Li$_3$UO$_4$ (lithium uranium oxide) (I4/mmm); r²SCAN+U; shear modulus: 69 GPa; Young's modulus (Y): 170 GPa
Ca$_7$HgHf$_{12}$O$_{32}$ (calcium mercury hafnium oxide) (Cm); r²SCAN; shear modulus: 48 GPa; Young's modulus (Y): 128 GPa
Sc$_3$IrO$_6$ (scandium iridium oxide) (R-3), magnesium in an interstitial position (Mg$_{i}$); r²SCAN, against HSE06's band edges; defect donor level below the conduction band edge: 2.41 eV; acceptor energy level E$_A$ measured from the top of the valence band: 1.46 eV; ionization energy of the deepest defect level, measured from the nearer band edge: 1.76 eV
α-NbO$_2$ (I4$_1$/a), silicon in an interstitial position (Si$_{i}$); r²SCAN; interstitial silicon binding energy: -2.08 eV; partial atomic volume of a single added Si atom: 16.7 Å3; change in total magnetic moment of the cell on adding one Si atom: 4 Bohr magnetons